Relaxed structures from a DFT study of an adlayer of CH on Al-terminated NiAl(100)

They can include metastable forms and reference structures, such as a clean host or a free molecule. Learned potentials proposed many of the starting structures, and made any amorphous part.

A slab (Al48CHNi36), relaxed in rev-vdW-DF2 with the first 48 atoms held:
86
Lattice="10.3862 0 0 -3.9947 9.5872 0 0 0 25" pbc="T T F"
Al 1.997 0.4 6
Al 5.992 1.198 6
Al -0.399 1.997 6
Al 3.595 2.796 6
Al 7.59 3.595 6
Al 1.198 4.394 6
Al 5.193 5.193 6
Al -1.198 5.992 6
Al 2.796 6.791 6
Al 6.791 7.59 6
Al 0.399 8.389 6
Al 4.394 9.188 6
Ni 0 0 7.44
Ni 3.995 0.799 7.44
Ni 7.989 1.598 7.44
Ni 1.598 2.397 7.44
Ni 5.593 3.196 7.44
Ni -0.799 3.995 7.44
Ni 3.196 4.794 7.44
Ni 7.19 5.593 7.44
Ni 0.799 6.392 7.44
Ni 4.794 7.19 7.44
Ni -1.598 7.989 7.44
Ni 2.397 8.788 7.44
Al 1.997 0.4 8.881
Al 5.992 1.198 8.881
Al -0.399 1.997 8.881
Al 3.595 2.796 8.881
Al 7.59 3.595 8.881
Al 1.198 4.394 8.881
Al 5.193 5.193 8.881
Al -1.198 5.992 8.881
Al 2.796 6.791 8.881
Al 6.791 7.59 8.881
Al 0.399 8.389 8.881
Al 4.394 9.188 8.881
Ni 0 0 10.321
Ni 3.995 0.799 10.321
Ni 7.989 1.598 10.321
Ni 1.598 2.397 10.321
Ni 5.593 3.196 10.321
Ni -0.799 3.995 10.321
Ni 3.196 4.794 10.321
Ni 7.19 5.593 10.321
Ni 0.799 6.392 10.321
Ni 4.794 7.19 10.321
Ni -1.598 7.989 10.321
Ni 2.397 8.788 10.321
Al 2.026 0.345 11.757
Al 6.019 1.198 11.818
Al -0.461 2.003 11.757
Al 3.656 2.791 11.757
Al 7.563 3.595 11.818
Al 1.169 4.448 11.757
Al 5.191 5.177 11.781
Al -1.209 6.017 11.818
Al 2.782 6.783 11.781
Al 6.805 7.598 11.781
Al 0.41 8.364 11.818
Al 4.396 9.204 11.781
Ni 1.598 2.397 12.87
Ni 0.031 0.046 13.212
Ni 3.165 4.747 13.213
Ni 4.794 7.191 13.211
Ni 3.993 0.8 13.267
Ni -0.797 3.993 13.269
Ni 7.127 5.635 13.262
Ni 2.46 8.746 13.262
Ni 8.032 1.637 13.415
Ni 5.55 3.156 13.414
Ni 0.779 6.337 13.415
Ni -1.578 8.044 13.414
Al 1.968 0.552 14.64
Al -0.247 2.028 14.641
Al 3.443 2.765 14.64
Al 1.228 4.24 14.641
Al 5.125 5.204 14.642
Al 2.833 6.732 14.642
Al 6.755 7.65 14.642
Al 4.463 9.178 14.642
Al 5.991 1.135 14.672
Al 7.59 3.659 14.672
Al -1.257 5.967 14.672
Al 0.457 8.414 14.672
C 1.598 2.396 15.681
H 1.598 2.396 16.788

A slab (Al48C4H4Ni36), relaxed in rev-vdW-DF2 with the first 48 atoms held:
92
Lattice="10.3862 0 0 -3.9947 9.5872 0 0 0 25" pbc="T T F"
Al 1.997 0.4 6
Al 5.992 1.198 6
Al -0.399 1.997 6
Al 3.595 2.796 6
Al 7.59 3.595 6
Al 1.198 4.394 6
Al 5.193 5.193 6
Al -1.198 5.992 6
Al 2.796 6.791 6
Al 6.791 7.59 6
Al 0.399 8.389 6
Al 4.394 9.188 6
Ni 0 0 7.44
Ni 3.995 0.799 7.44
Ni 7.989 1.598 7.44
Ni 1.598 2.397 7.44
Ni 5.593 3.196 7.44
Ni -0.799 3.995 7.44
Ni 3.196 4.794 7.44
Ni 7.19 5.593 7.44
Ni 0.799 6.392 7.44
Ni 4.794 7.19 7.44
Ni -1.598 7.989 7.44
Ni 2.397 8.788 7.44
Al 1.997 0.4 8.881
Al 5.992 1.198 8.881
Al -0.399 1.997 8.881
Al 3.595 2.796 8.881
Al 7.59 3.595 8.881
Al 1.198 4.394 8.881
Al 5.193 5.193 8.881
Al -1.198 5.992 8.881
Al 2.796 6.791 8.881
Al 6.791 7.59 8.881
Al 0.399 8.389 8.881
Al 4.394 9.188 8.881
Ni 0 0 10.321
Ni 3.995 0.799 10.321
Ni 7.989 1.598 10.321
Ni 1.598 2.397 10.321
Ni 5.593 3.196 10.321
Ni -0.799 3.995 10.321
Ni 3.196 4.794 10.321
Ni 7.19 5.593 10.321
Ni 0.799 6.392 10.321
Ni 4.794 7.19 10.321
Ni -1.598 7.989 10.321
Ni 2.397 8.788 10.321
Al 6.026 1.25 11.739
Al 7.556 3.544 11.739
Al -1.164 6.043 11.739
Al 0.365 8.338 11.739
Al 1.952 0.38 11.819
Al -0.401 1.948 11.819
Al 3.596 2.846 11.819
Al 1.243 4.415 11.819
Al 5.148 5.173 11.819
Al 2.795 6.742 11.819
Al 6.792 7.64 11.819
Al 4.439 9.208 11.819
Ni 4.051 0.761 12.961
Ni -0.856 4.033 12.962
Ni 7.247 5.555 12.961
Ni 2.34 8.826 12.962
Ni 1.597 2.397 13.275
Ni 4.793 7.191 13.276
Ni 7.929 1.638 13.371
Ni 5.651 3.157 13.37
Ni 0.739 6.432 13.37
Ni -1.539 7.95 13.37
Ni -0.001 0.001 13.652
Ni 3.195 4.795 13.652
Al 2.136 0.411 14.693
Al -0.444 2.13 14.694
Al 3.638 2.665 14.693
Al 1.058 4.384 14.694
Al 5.331 5.204 14.693
Al 2.752 6.924 14.694
Al 6.834 7.458 14.693
Al 4.254 9.178 14.694
Al 5.905 1.071 14.759
Al 7.674 3.724 14.759
Al -1.285 5.864 14.759
Al 0.484 8.518 14.759
C 3.901 0.862 15.657
C -0.707 3.933 15.659
C 7.096 5.655 15.657
C 2.489 8.728 15.658
H 3.982 0.808 16.762
H -0.79 3.988 16.763
H 7.177 5.601 16.762
H 2.406 8.783 16.762

A slab (Al48C4H4Ni36), relaxed in rev-vdW-DF2 with the first 48 atoms held:
92
Lattice="10.3862 0 0 -3.9947 9.5872 0 0 0 25" pbc="T T F"
Al 1.997 0.4 6
Al 5.992 1.198 6
Al -0.399 1.997 6
Al 3.595 2.796 6
Al 7.59 3.595 6
Al 1.198 4.394 6
Al 5.193 5.193 6
Al -1.198 5.992 6
Al 2.796 6.791 6
Al 6.791 7.59 6
Al 0.399 8.389 6
Al 4.394 9.188 6
Ni 0 0 7.44
Ni 3.995 0.799 7.44
Ni 7.989 1.598 7.44
Ni 1.598 2.397 7.44
Ni 5.593 3.196 7.44
Ni -0.799 3.995 7.44
Ni 3.196 4.794 7.44
Ni 7.19 5.593 7.44
Ni 0.799 6.392 7.44
Ni 4.794 7.19 7.44
Ni -1.598 7.989 7.44
Ni 2.397 8.788 7.44
Al 1.997 0.4 8.881
Al 5.992 1.198 8.881
Al -0.399 1.997 8.881
Al 3.595 2.796 8.881
Al 7.59 3.595 8.881
Al 1.198 4.394 8.881
Al 5.193 5.193 8.881
Al -1.198 5.992 8.881
Al 2.796 6.791 8.881
Al 6.791 7.59 8.881
Al 0.399 8.389 8.881
Al 4.394 9.188 8.881
Ni 0 0 10.321
Ni 3.995 0.799 10.321
Ni 7.989 1.598 10.321
Ni 1.598 2.397 10.321
Ni 5.593 3.196 10.321
Ni -0.799 3.995 10.321
Ni 3.196 4.794 10.321
Ni 7.19 5.593 10.321
Ni 0.799 6.392 10.321
Ni 4.794 7.19 10.321
Ni -1.598 7.989 10.321
Ni 2.397 8.788 10.321
Al -0.399 1.998 11.742
Al 1.198 4.394 11.742
Al 2.796 6.791 11.742
Al 4.394 9.188 11.742
Al 2.05 0.382 11.812
Al 5.956 1.24 11.812
Al 3.631 2.754 11.812
Al 7.538 3.612 11.812
Al 5.245 5.176 11.812
Al -1.234 6.034 11.812
Al 6.827 7.549 11.812
Al 0.348 8.406 11.812
Ni -0.801 3.996 12.961
Ni 3.198 4.792 12.961
Ni 2.395 8.79 12.961
Ni -3.993 9.586 12.961
Ni 8.014 1.582 13.272
Ni 1.574 2.414 13.273
Ni 0.824 6.375 13.274
Ni 4.769 7.206 13.274
Ni 3.959 0.823 13.517
Ni 5.628 3.172 13.517
Ni 7.154 5.616 13.516
Ni -1.561 7.966 13.516
Al 1.81 0.429 14.713
Al 6.092 1.037 14.713
Al 3.495 2.958 14.713
Al 7.777 3.565 14.713
Al 5.005 5.223 14.714
Al -1.099 5.83 14.712
Al 6.693 7.752 14.712
Al 0.588 8.359 14.713
Al -0.399 1.998 14.774
Al 1.199 4.394 14.774
Al 2.797 6.791 14.774
Al 4.395 9.188 14.773
C 10.307 0.054 15.693
C -0.72 3.941 15.692
C 3.116 4.846 15.693
C 2.477 8.735 15.693
H 10.315 0.048 16.802
H -0.729 3.947 16.802
H 3.125 4.841 16.803
H 2.468 8.741 16.803

A slab (Al48C4H4Ni36), relaxed in rev-vdW-DF2 with the first 48 atoms held:
92
Lattice="10.3862 0 0 -3.9947 9.5872 0 0 0 25" pbc="T T F"
Al 1.997 0.4 6
Al 5.992 1.198 6
Al -0.399 1.997 6
Al 3.595 2.796 6
Al 7.59 3.595 6
Al 1.198 4.394 6
Al 5.193 5.193 6
Al -1.198 5.992 6
Al 2.796 6.791 6
Al 6.791 7.59 6
Al 0.399 8.389 6
Al 4.394 9.188 6
Ni 0 0 7.44
Ni 3.995 0.799 7.44
Ni 7.989 1.598 7.44
Ni 1.598 2.397 7.44
Ni 5.593 3.196 7.44
Ni -0.799 3.995 7.44
Ni 3.196 4.794 7.44
Ni 7.19 5.593 7.44
Ni 0.799 6.392 7.44
Ni 4.794 7.19 7.44
Ni -1.598 7.989 7.44
Ni 2.397 8.788 7.44
Al 1.997 0.4 8.881
Al 5.992 1.198 8.881
Al -0.399 1.997 8.881
Al 3.595 2.796 8.881
Al 7.59 3.595 8.881
Al 1.198 4.394 8.881
Al 5.193 5.193 8.881
Al -1.198 5.992 8.881
Al 2.796 6.791 8.881
Al 6.791 7.59 8.881
Al 0.399 8.389 8.881
Al 4.394 9.188 8.881
Ni 0 0 10.321
Ni 3.995 0.799 10.321
Ni 7.989 1.598 10.321
Ni 1.598 2.397 10.321
Ni 5.593 3.196 10.321
Ni -0.799 3.995 10.321
Ni 3.196 4.794 10.321
Ni 7.19 5.593 10.321
Ni 0.799 6.392 10.321
Ni 4.794 7.19 10.321
Ni -1.598 7.989 10.321
Ni 2.397 8.788 10.321
Al 5.996 1.223 11.731
Al 7.562 3.572 11.72
Al 1.98 0.381 11.827
Al -0.375 1.936 11.765
Al 3.572 2.844 11.811
Al 1.242 4.44 11.798
Al 5.145 5.199 11.81
Al -1.188 6.038 11.754
Al 2.799 6.745 11.809
Al 6.795 7.598 11.822
Al 0.363 8.377 11.765
Al 4.457 9.166 11.777
Ni -0.825 3.982 12.905
Ni 2.402 8.815 12.932
Ni 5.614 3.171 13.144
Ni 4.057 0.815 13.178
Ni 7.995 1.594 13.209
Ni 1.558 2.449 13.24
Ni 7.223 5.506 13.158
Ni 4.764 7.175 13.343
Ni 0.761 6.467 13.375
Ni -1.548 7.951 13.35
Ni 6.367 9.537 13.508
Ni 3.08 4.885 13.63
Al -0.46 2.127 14.646
Al 1.955 0.423 14.686
Al 6.038 1.202 14.738
Al 3.673 2.785 14.688
Al 7.704 3.588 14.736
Al 0.997 4.378 14.694
Al 5.293 5.117 14.675
Al -1.233 5.851 14.662
Al 2.737 7.004 14.726
Al 6.826 7.446 14.672
Al 0.524 8.548 14.717
Al 4.26 9.227 14.67
C 3.734 0.857 15.392
C 5.841 3.215 15.432
C -0.815 3.99 15.7
C 2.47 8.867 15.683
H 4.117 0.817 16.427
H 5.545 3.142 16.498
H -0.825 3.994 16.807
H 2.408 8.899 16.791

A slab (Al48C4H4Ni36), relaxed in rev-vdW-DF2 with the first 48 atoms held:
92
Lattice="10.3862 0 0 -3.9947 9.5872 0 0 0 25" pbc="T T F"
Al 1.997 0.4 6
Al 5.992 1.198 6
Al -0.399 1.997 6
Al 3.595 2.796 6
Al 7.59 3.595 6
Al 1.198 4.394 6
Al 5.193 5.193 6
Al -1.198 5.992 6
Al 2.796 6.791 6
Al 6.791 7.59 6
Al 0.399 8.389 6
Al 4.394 9.188 6
Ni 0 0 7.44
Ni 3.995 0.799 7.44
Ni 7.989 1.598 7.44
Ni 1.598 2.397 7.44
Ni 5.593 3.196 7.44
Ni -0.799 3.995 7.44
Ni 3.196 4.794 7.44
Ni 7.19 5.593 7.44
Ni 0.799 6.392 7.44
Ni 4.794 7.19 7.44
Ni -1.598 7.989 7.44
Ni 2.397 8.788 7.44
Al 1.997 0.4 8.881
Al 5.992 1.198 8.881
Al -0.399 1.997 8.881
Al 3.595 2.796 8.881
Al 7.59 3.595 8.881
Al 1.198 4.394 8.881
Al 5.193 5.193 8.881
Al -1.198 5.992 8.881
Al 2.796 6.791 8.881
Al 6.791 7.59 8.881
Al 0.399 8.389 8.881
Al 4.394 9.188 8.881
Ni 0 0 10.321
Ni 3.995 0.799 10.321
Ni 7.989 1.598 10.321
Ni 1.598 2.397 10.321
Ni 5.593 3.196 10.321
Ni -0.799 3.995 10.321
Ni 3.196 4.794 10.321
Ni 7.19 5.593 10.321
Ni 0.799 6.392 10.321
Ni 4.794 7.19 10.321
Ni -1.598 7.989 10.321
Ni 2.397 8.788 10.321
Al -1.177 6.005 11.732
Al 0.39 8.354 11.72
Al 1.932 0.398 11.764
Al 6.03 1.226 11.754
Al -0.41 1.974 11.827
Al 3.621 2.854 11.798
Al 7.593 3.557 11.765
Al 1.252 4.391 11.81
Al 5.15 5.178 11.809
Al 2.821 6.749 11.81
Al 6.747 7.639 11.777
Al 4.4 9.194 11.822
Ni 3.993 0.771 12.904
Ni 7.213 5.607 12.932
Ni 0.77 6.401 13.144
Ni 1.662 2.38 13.239
Ni -0.806 4.058 13.179
Ni -1.604 7.994 13.208
Ni 2.305 8.786 13.158
Ni 4.792 7.157 13.343
Ni 7.935 1.628 13.351
Ni 5.677 3.19 13.376
Ni 6.354 9.545 13.508
Ni 3.325 4.723 13.63
Al 2.14 0.394 14.645
Al 5.874 1.112 14.662
Al -0.361 1.966 14.687
Al 3.657 2.604 14.694
Al 7.691 3.772 14.716
Al 1.159 4.461 14.688
Al 5.413 5.221 14.727
Al -1.212 6.037 14.736
Al 2.688 6.855 14.675
Al 6.88 7.481 14.67
Al 0.349 8.492 14.735
Al 4.248 9.164 14.673
C -0.642 3.775 15.392
C 0.721 6.628 15.43
C 3.996 0.783 15.699
C 7.238 5.69 15.682
H -0.828 4.116 16.426
H 0.769 6.325 16.495
H 4.003 0.774 16.807
H 7.291 5.647 16.79

A slab (Al48C6H6Ni36), relaxed in rev-vdW-DF2 with the first 48 atoms held:
96
Lattice="10.3862 0 0 -3.9947 9.5872 0 0 0 25" pbc="T T F"
Al 1.997 0.4 6
Al 5.992 1.198 6
Al -0.399 1.997 6
Al 3.595 2.796 6
Al 7.59 3.595 6
Al 1.198 4.394 6
Al 5.193 5.193 6
Al -1.198 5.992 6
Al 2.796 6.791 6
Al 6.791 7.59 6
Al 0.399 8.389 6
Al 4.394 9.188 6
Ni 0 0 7.44
Ni 3.995 0.799 7.44
Ni 7.989 1.598 7.44
Ni 1.598 2.397 7.44
Ni 5.593 3.196 7.44
Ni -0.799 3.995 7.44
Ni 3.196 4.794 7.44
Ni 7.19 5.593 7.44
Ni 0.799 6.392 7.44
Ni 4.794 7.19 7.44
Ni -1.598 7.989 7.44
Ni 2.397 8.788 7.44
Al 1.997 0.4 8.881
Al 5.992 1.198 8.881
Al -0.399 1.997 8.881
Al 3.595 2.796 8.881
Al 7.59 3.595 8.881
Al 1.198 4.394 8.881
Al 5.193 5.193 8.881
Al -1.198 5.992 8.881
Al 2.796 6.791 8.881
Al 6.791 7.59 8.881
Al 0.399 8.389 8.881
Al 4.394 9.188 8.881
Ni 0 0 10.321
Ni 3.995 0.799 10.321
Ni 7.989 1.598 10.321
Ni 1.598 2.397 10.321
Ni 5.593 3.196 10.321
Ni -0.799 3.995 10.321
Ni 3.196 4.794 10.321
Ni 7.19 5.593 10.321
Ni 0.799 6.392 10.321
Ni 4.794 7.19 10.321
Ni -1.598 7.989 10.321
Ni 2.397 8.788 10.321
Al 5.937 1.184 11.719
Al 4.401 9.132 11.719
Al 1.958 0.42 11.767
Al -0.378 2.045 11.758
Al 3.56 2.81 11.801
Al 7.626 3.634 11.758
Al 1.191 4.384 11.789
Al 5.227 5.164 11.766
Al -1.204 5.981 11.789
Al 2.818 6.798 11.753
Al 6.817 7.562 11.8
Al 0.398 8.412 11.754
Ni 7.961 1.556 12.919
Ni 0.834 6.444 13.103
Ni 10.27 0.026 13.15
Ni 3.898 0.816 13.18
Ni 5.661 3.099 13.151
Ni 3.186 4.855 13.191
Ni 4.847 7.108 13.179
Ni -1.537 8.002 13.192
Ni 2.43 8.839 13.156
Ni 1.515 2.411 13.385
Ni -0.757 4.057 13.383
Ni 7.236 5.522 13.385
Al 1.889 0.351 14.611
Al 5.19 5.075 14.611
Al 6.148 1.218 14.747
Al -0.523 1.966 14.657
Al 3.71 2.638 14.726
Al 7.61 3.47 14.657
Al 1.325 4.531 14.706
Al -1.12 6.161 14.708
Al 2.831 6.903 14.687
Al 6.6 7.636 14.725
Al 0.489 8.464 14.689
Al 4.352 9.34 14.746
C 3.385 4.473 15.352
C 0.893 6.534 15.419
C -1.967 8.041 15.352
C 4.331 0.776 15.451
C 4.642 7.493 15.45
C 8.043 1.678 15.685
H 3.213 4.888 16.362
H -1.52 8.041 16.363
H 3.903 0.708 16.47
H 0.841 6.448 16.526
H 4.741 7.07 16.468
H 8.042 1.675 16.794

A slab (Al48C6H6Ni36), relaxed in rev-vdW-DF2 with the first 48 atoms held:
96
Lattice="10.3862 0 0 -3.9947 9.5872 0 0 0 25" pbc="T T F"
Al 1.997 0.4 6
Al 5.992 1.198 6
Al -0.399 1.997 6
Al 3.595 2.796 6
Al 7.59 3.595 6
Al 1.198 4.394 6
Al 5.193 5.193 6
Al -1.198 5.992 6
Al 2.796 6.791 6
Al 6.791 7.59 6
Al 0.399 8.389 6
Al 4.394 9.188 6
Ni 0 0 7.44
Ni 3.995 0.799 7.44
Ni 7.989 1.598 7.44
Ni 1.598 2.397 7.44
Ni 5.593 3.196 7.44
Ni -0.799 3.995 7.44
Ni 3.196 4.794 7.44
Ni 7.19 5.593 7.44
Ni 0.799 6.392 7.44
Ni 4.794 7.19 7.44
Ni -1.598 7.989 7.44
Ni 2.397 8.788 7.44
Al 1.997 0.4 8.881
Al 5.992 1.198 8.881
Al -0.399 1.997 8.881
Al 3.595 2.796 8.881
Al 7.59 3.595 8.881
Al 1.198 4.394 8.881
Al 5.193 5.193 8.881
Al -1.198 5.992 8.881
Al 2.796 6.791 8.881
Al 6.791 7.59 8.881
Al 0.399 8.389 8.881
Al 4.394 9.188 8.881
Ni 0 0 10.321
Ni 3.995 0.799 10.321
Ni 7.989 1.598 10.321
Ni 1.598 2.397 10.321
Ni 5.593 3.196 10.321
Ni -0.799 3.995 10.321
Ni 3.196 4.794 10.321
Ni 7.19 5.593 10.321
Ni 0.799 6.392 10.321
Ni 4.794 7.19 10.321
Ni -1.598 7.989 10.321
Ni 2.397 8.788 10.321
Al 6.002 1.212 11.743
Al 3.568 2.784 11.748
Al 7.581 3.581 11.743
Al 1.198 4.365 11.749
Al 5.194 5.223 11.749
Al -1.189 6.006 11.743
Al 2.824 6.803 11.749
Al 0.39 8.375 11.743
Al 1.96 0.389 11.786
Al -0.395 1.959 11.786
Al 6.786 7.628 11.786
Al 4.431 9.198 11.786
Ni 4.036 0.746 13.143
Ni 5.552 3.223 13.105
Ni -0.864 4.013 13.143
Ni 7.255 5.574 13.143
Ni 0.84 6.364 13.105
Ni 2.355 8.841 13.143
Ni 8.014 1.582 13.177
Ni 1.572 2.357 13.211
Ni 4.82 7.23 13.212
Ni -1.623 8.006 13.177
Ni 3.196 4.794 13.281
Ni 0 -0.001 13.636
Al 3.597 2.831 14.6
Al 1.23 4.409 14.6
Al 5.162 5.178 14.6
Al 2.795 6.757 14.6
Al 2.155 0.359 14.693
Al 5.911 1.261 14.68
Al -0.497 2.127 14.693
Al 7.501 3.646 14.68
Al -1.109 5.941 14.68
Al 6.889 7.46 14.693
Al 0.48 8.327 14.68
Al 4.236 9.229 14.693
C 3.966 1.08 15.394
C 7.736 1.766 15.35
C -0.528 4.076 15.394
C 6.92 5.51 15.394
C -1.344 7.82 15.35
C 2.425 8.508 15.394
H 4.065 0.675 16.417
H 8.061 1.55 16.388
H -0.94 4.011 16.417
H 7.333 5.575 16.417
H -1.669 8.036 16.389
H 2.327 8.913 16.417

A slab (Al48C6H6Ni36), relaxed in rev-vdW-DF2 with the first 48 atoms held:
96
Lattice="10.3862 0 0 -3.9947 9.5872 0 0 0 25" pbc="T T F"
Al 1.997 0.4 6
Al 5.992 1.198 6
Al -0.399 1.997 6
Al 3.595 2.796 6
Al 7.59 3.595 6
Al 1.198 4.394 6
Al 5.193 5.193 6
Al -1.198 5.992 6
Al 2.796 6.791 6
Al 6.791 7.59 6
Al 0.399 8.389 6
Al 4.394 9.188 6
Ni 0 0 7.44
Ni 3.995 0.799 7.44
Ni 7.989 1.598 7.44
Ni 1.598 2.397 7.44
Ni 5.593 3.196 7.44
Ni -0.799 3.995 7.44
Ni 3.196 4.794 7.44
Ni 7.19 5.593 7.44
Ni 0.799 6.392 7.44
Ni 4.794 7.19 7.44
Ni -1.598 7.989 7.44
Ni 2.397 8.788 7.44
Al 1.997 0.4 8.881
Al 5.992 1.198 8.881
Al -0.399 1.997 8.881
Al 3.595 2.796 8.881
Al 7.59 3.595 8.881
Al 1.198 4.394 8.881
Al 5.193 5.193 8.881
Al -1.198 5.992 8.881
Al 2.796 6.791 8.881
Al 6.791 7.59 8.881
Al 0.399 8.389 8.881
Al 4.394 9.188 8.881
Ni 0 0 10.321
Ni 3.995 0.799 10.321
Ni 7.989 1.598 10.321
Ni 1.598 2.397 10.321
Ni 5.593 3.196 10.321
Ni -0.799 3.995 10.321
Ni 3.196 4.794 10.321
Ni 7.19 5.593 10.321
Ni 0.799 6.392 10.321
Ni 4.794 7.19 10.321
Ni -1.598 7.989 10.321
Ni 2.397 8.788 10.321
Al 3.585 2.751 11.721
Al 1.145 4.369 11.729
Al 5.215 5.234 11.743
Al 1.965 0.403 11.78
Al 6.014 1.207 11.772
Al -0.384 1.974 11.782
Al 7.56 3.588 11.751
Al -1.222 6.012 11.779
Al 2.844 6.829 11.757
Al 6.797 7.619 11.798
Al 0.397 8.374 11.751
Al 4.438 9.18 11.798
Ni 3.17 4.766 12.914
Ni 5.478 3.228 13.139
Ni 0.878 6.33 13.124
Ni 4.034 0.766 13.17
Ni 8.065 1.572 13.192
Ni 1.635 2.441 13.18
Ni -0.907 4.024 13.151
Ni -1.589 8.059 13.188
Ni 2.362 8.808 13.159
Ni 7.164 5.558 13.287
Ni 4.868 7.206 13.302
Ni -0.013 0.042 13.539
Al 7.481 3.574 14.595
Al 5.094 5.168 14.639
Al 2.092 0.466 14.653
Al 5.862 1.194 14.71
Al -0.396 2.142 14.659
Al 1.373 4.435 14.738
Al -1.055 5.885 14.683
Al 2.837 6.647 14.729
Al 6.924 7.54 14.67
Al 0.431 8.249 14.665
Al 4.225 9.211 14.684
Al 3.581 2.96 14.754
C 7.692 1.72 15.317
C 3.888 1.097 15.396
C -0.447 4.024 15.421
C -1.456 7.703 15.394
C 2.356 8.474 15.366
C 3.282 4.827 15.696
H 8.107 1.575 16.333
H 4.019 0.689 16.417
H -0.893 3.991 16.433
H -1.542 8.1 16.423
H 2.342 8.883 16.395
H 3.274 4.846 16.805

A slab (Al48C6H6Ni36), relaxed in rev-vdW-DF2 with the first 48 atoms held:
96
Lattice="10.3862 0 0 -3.9947 9.5872 0 0 0 25" pbc="T T F"
Al 1.997 0.4 6
Al 5.992 1.198 6
Al -0.399 1.997 6
Al 3.595 2.796 6
Al 7.59 3.595 6
Al 1.198 4.394 6
Al 5.193 5.193 6
Al -1.198 5.992 6
Al 2.796 6.791 6
Al 6.791 7.59 6
Al 0.399 8.389 6
Al 4.394 9.188 6
Ni 0 0 7.44
Ni 3.995 0.799 7.44
Ni 7.989 1.598 7.44
Ni 1.598 2.397 7.44
Ni 5.593 3.196 7.44
Ni -0.799 3.995 7.44
Ni 3.196 4.794 7.44
Ni 7.19 5.593 7.44
Ni 0.799 6.392 7.44
Ni 4.794 7.19 7.44
Ni -1.598 7.989 7.44
Ni 2.397 8.788 7.44
Al 1.997 0.4 8.881
Al 5.992 1.198 8.881
Al -0.399 1.997 8.881
Al 3.595 2.796 8.881
Al 7.59 3.595 8.881
Al 1.198 4.394 8.881
Al 5.193 5.193 8.881
Al -1.198 5.992 8.881
Al 2.796 6.791 8.881
Al 6.791 7.59 8.881
Al 0.399 8.389 8.881
Al 4.394 9.188 8.881
Ni 0 0 10.321
Ni 3.995 0.799 10.321
Ni 7.989 1.598 10.321
Ni 1.598 2.397 10.321
Ni 5.593 3.196 10.321
Ni -0.799 3.995 10.321
Ni 3.196 4.794 10.321
Ni 7.19 5.593 10.321
Ni 0.799 6.392 10.321
Ni 4.794 7.19 10.321
Ni -1.598 7.989 10.321
Ni 2.397 8.788 10.321
Al 2.017 0.404 11.745
Al 3.598 2.746 11.747
Al 1.201 4.383 11.723
Al 5.24 5.226 11.749
Al 6.005 1.168 11.812
Al -0.449 1.995 11.76
Al 7.558 3.582 11.785
Al -1.206 6.022 11.772
Al 2.805 6.846 11.774
Al 6.789 7.574 11.773
Al 0.443 8.373 11.799
Al 4.346 9.203 11.799
Ni 3.25 4.776 12.93
Ni 0.017 0.012 12.986
Ni -0.813 4.012 13.01
Ni 3.973 0.737 13.185
Ni 1.551 2.416 13.197
Ni 5.524 3.24 13.179
Ni 0.837 6.293 13.173
Ni -1.624 8.033 13.224
Ni 7.228 5.613 13.257
Ni 4.801 7.2 13.26
Ni 7.943 1.631 13.4
Ni 2.501 8.784 13.57
Al 1.967 0.441 14.71
Al 5.861 1.329 14.668
Al 3.484 2.933 14.728
Al 1.208 4.349 14.747
Al 2.777 6.625 14.65
Al 0.425 8.393 14.666
Al 4.614 9.218 14.685
Al -0.354 2.011 14.761
Al 7.664 3.664 14.766
Al 4.997 5.144 14.769
Al -1.105 5.822 14.765
Al 6.892 7.601 14.777
C -1.303 7.706 15.331
C 3.892 1.095 15.388
C 6.83 5.524 15.371
C 0.067 0.038 15.622
C -0.681 3.918 15.614
C 3.077 4.812 15.688
H -1.632 8.033 16.336
H 3.929 0.676 16.412
H 7.245 5.642 16.39
H 0.109 0.01 16.733
H -0.747 3.934 16.724
H 3.075 4.805 16.798
